Computed values

PBEsol run on IrPt₃B₈ (space group Fmm2, no. 42) (remark: doubtful: the cell and its end members may not have kept one structure) finished: enthalpy of mixing ΔH_mix from the Pmmn end members IrB₂ and PtB₂ = 14.19 meV atom⁻¹